Calculated properties

| Compound | Space group | Case | Method | Remark | Electron effective mass m* [m_e] |
|---|---|---|---|---|---|
| C12H8O4S4 | C2221 | +2.4% biaxial strain in the (001) plane | BLYP+D3 | - | 2.07 |
| Mg2SiS4 | P-3m1 | +1% uniaxial strain along [11-20] | r²SCAN+D3(BJ) | - | 0.34 |
| In2MgGeN4 | I-42m | - | HSE06 hybrid DFT | - | 0.17 |
| W2Mo2Se3Te5 | P3m1 | -3% biaxial strain in the (0001) plane | rev-vdW-DF2 | - | 0.43 |
| SiH3F2NOS | P-1 | at 0.5 GPa | r²SCAN+D3(BJ) | - | 0.83 |
| Pb2CaBr6 | R-3m | - | r²SCAN+rVV10 | - | 0.44 |
| CaP2O4 | I4/mmm | - | r2SCAN meta-GGA | - | 0.33 |
| magnesium iodide (MgI2) | - | ultrathin sheet | WC | - | 0.39 |
| Zr3Pb2O8 | C2/m | - | DFT (PBEsol) | - | 1.26 |
| Ti3Al4O12 | R-3 | - | r2SCAN meta-GGA | doubtful | 2.26 |
| K2SF2Cl4 | I4/mmm | - | DFT (PBEsol) | - | 0.75 |
| CuAg3S2 | I41/a | +0.8% biaxial strain in the (001) plane | mTASK | doubtful: the result may have an error that comes from the set-up or the analysis | 0.52 |
| Al4InN4As | I-4 | - | DFT (PBEsol) | - | 0.20 |
| silver thiogallate (AgGaS2) | P3m1 | +1.5% uniaxial strain along [11-20] | GLLB-SC | doubtful: the cells may differ in a second way, such as a distortion that only some of them made, so their differences needn't come from the stated change | 0.39 |
| Zn2SSe | R3m | - | r2SCAN meta-GGA | - | 0.16 |
| Tl2Al2Se3S | Pm | - | r2SCAN meta-GGA | - | 0.40 |
| NbSbO5 | P4/nmm | - | DFT (PBEsol) | - | 0.44 |
| Pb3MgSe2Te2 | Cmmm | - | optB88-vdW | doubtful | 0.24 |
| La2CCl2 | P-3m1 | - | HISS | - | 0.53 |
| xenon (Xe) | P63/mmc | - | rVV10 | - | 0.35 |
| tetragonal scheelite BiVO4 | I41/a | - | WC | - | 1.02 |
| Al2Mg3Se6 | R3 | - | AK13 | - | 0.76 |
| C5H9NO6S | P-1 | +1.5% uniaxial strain along [001] | r²SCAN+D3(BJ) | doubtful | 4.52 |
| BaHfAs2O8 | P-3m1 | on the lattice of BaHfP2O8 | DFT-LDA | - | 0.49 |